Calculations on a neutral Cu vacancy in a sheet of CuF₃ (supercell of 32 atoms, under fluorine-rich conditions) with HSE06 hybrid DFT (remark: doubtful: two programs disagree under PBEsol) yield a defect formation energy of 4.18 eV.
With r2SCAN meta-GGA, we obtain for a neutral Ge vacancy (site 5 of 5) in Ge₅S₂Se₂Te in Cm, #8 (30-site supercell, all Δμ = 0 relative to the elemental phases) (remark: doubtful: it includes the strain energy of another functional's geometry) a defect formation energy of -0.08 eV.
Calculations on a neutral Ga vacancy (site 3 of 3) in MgLa₂Au₃Ga₄ in P-4m2, #115 (30-site supercell, all Δμ = 0 relative to the elemental phases) with HSE06 hybrid DFT (remark: doubtful: it includes the strain energy of another functional's geometry) yield a defect formation energy of 1.36 eV.
Calculations on a neutral Ni vacancy (next to 6 Al and 2 Ti) in TiCoNi₄Al₄ in P1, #1 (30-site supercell, all Δμ = 0 relative to the elemental phases) with BEEF-vdW (remark: doubtful: it includes the strain energy of another functional's geometry) yield a defect formation energy of 1.34 eV.
With PET-OMat-S (machine-learned potential), we obtain for a neutral Se vacancy in RuSe₂ in Pa-3, #205 (supercell of 24 atoms, under selenium-rich conditions) a defect formation energy of 3.26 eV.
Calculations on a neutral Ta-on-W antisite defect (site 1 of 3) in TaW₅ in C2/m, #12 (supercell of 36 atoms, under tantalum-rich conditions) with DFT (PBEsol) yield a defect formation energy of -0.41 eV.
With r2SCAN meta-GGA, we obtain for a neutral Si vacancy in Cu₃Si in C2/m, #12 (supercell of 32 atoms, under copper-rich conditions) a defect formation energy of 0.54 eV.
With r2SCAN+SOC, we obtain for a neutral C vacancy (next to 1 Nb and 5 Ta) in Ta₃NbV₂C₆ in P4mm, #99 (48-site supercell, all Δμ = 0 relative to the elemental phases) a defect formation energy of 0.60 eV.
Calculations on a neutral As vacancy (site 3 of 4) in Ga₂AlPAs₂ in P3m1, #156 (48-site supercell, all Δμ = 0 relative to the elemental phases) with DFT-LDA (remark: doubtful: it includes the strain energy of another functional's geometry) yield a defect formation energy of 3.85 eV.
With MACE-MPA-0 (machine-learned potential), we obtain for a neutral Br vacancy in CsSrBiBr6 in P312 (27-atom cell, from the pure elements) a defect formation energy of 2.31 eV.
Calculations on a neutral Sb vacancy (4-fold site) in Sr₂MgPd₄Sb₃ in P-4m2, #115 (30-site supercell, all Δμ = 0 relative to the elemental phases) with DFT (PBEsol) yield a defect formation energy of 3.39 eV.
With r2SCAN meta-GGA, we obtain for a neutral O vacancy in Y₆In₂NO in Fm-3m, #225 (40-site supercell, all Δμ = 0 relative to the elemental phases) a defect formation energy of 7.07 eV.
With DFT (PBEsol), we obtain for a neutral In-on-Al antisite defect in HfZrInAl in P4mm, #99 (32-site supercell, all Δμ = 0 relative to the elemental phases) a defect formation energy of 0.41 eV.
Calculations on a neutral B vacancy in SnB2TiO6 in R-3 (40-atom cell, from the pure elements) with r2SCAN meta-GGA yield a defect formation energy of 5.23 eV.
Calculations on a neutral native Hf interstitial in HfZrSSe₃ in P2/m, #10 (24-site supercell, all Δμ = 0 relative to the elemental phases) with rVV10 (remark: doubtful) yield a defect formation energy of -1.25 eV.
Calculations on a neutral Nb vacancy in NbFeCo4 in F-43m (24-atom cell, from the pure elements) with DFT (PBEsol) yield a defect formation energy of 4.20 eV.
Calculations on a neutral Pd vacancy (next to 9 Pd and 3 Pt) in Pt₂Pd₅ in C2/m, #12 (supercell of 28 atoms, under palladium-rich conditions) with HSE06 hybrid DFT (remark: doubtful: it includes the strain energy of another functional's geometry) yield a defect formation energy of 1.21 eV.
Calculations on a neutral In vacancy (site 2 of 2) in In₃GaSb₄ in I-42m, #121 (40-site supercell, all Δμ = 0 relative to the elemental phases) with DFT-LDA (remark: doubtful: it includes the strain energy of another functional's geometry) yield a defect formation energy of 2.52 eV.
Calculations on a neutral interstitial H atom in VMnNi₁₄ in P4/mmm, #123 (32-site supercell, all Δμ = 0 relative to the elemental phases) with DFT (PBEsol) yield a defect formation energy of -0.23 eV.
With PET-OMAD-S+D3(BJ) (machine-learned potential), we obtain for a neutral native Be interstitial in Be₂H₄BNO₃F₂ in R3, #146 (52-site supercell, all Δμ = 0 relative to the elemental phases) (remark: doubtful: the cells may differ in a second way, such as a distortion that only some of them made, so their differences needn't come from the stated change) a defect formation energy of -0.67 eV.
With OFR2, we obtain for a neutral Pt vacancy in HfPt₂O₆ in P-31m, #162 (27-site supercell, all Δμ = 0 relative to the elemental phases) (remark: doubtful: it includes the strain energy of another functional's geometry) a defect formation energy of 4.28 eV.
Calculations on a neutral O vacancy (next to 2 Sn and 2 Zn) in Sn₂ZnO₃ in Pmmn, #59 (24-site supercell, all Δμ = 0 relative to the elemental phases) with DFT-LDA (remark: doubtful: it includes the strain energy of another functional's geometry) yield a defect formation energy of 4.15 eV.
With r2SCAN meta-GGA, we obtain for a neutral Co-on-Pt antisite defect in Fe₂CoPt in I-4m2, #119 (36-site supercell, all Δμ = 0 relative to the elemental phases) a defect formation energy of 0.69 eV.
With HSE06 hybrid DFT, we obtain for a neutral F vacancy (3-fold site) in AgNi₂GaF₈ in Cmmm, #65 (24-site supercell, all Δμ = 0 relative to the elemental phases) a defect formation energy of 5.39 eV.